Simulation summary

Task: estimate the DD-PBE0 on HSE06 geometries result for a C-on-Si antisite defect paired with S replacing C in 4H-SiC (4H, charge state +1, S = 1/2, hexagonal C and quasi-cubic Si sites, approximately Cs symmetry).
Answer: combined contribution of all carbon atoms to the net spin magnetisation 0.69 electrons, combined contribution of all sulfur atoms to the net spin magnetisation 0.04 electrons and combined contribution of all silicon atoms to the net spin magnetisation 0.26 electrons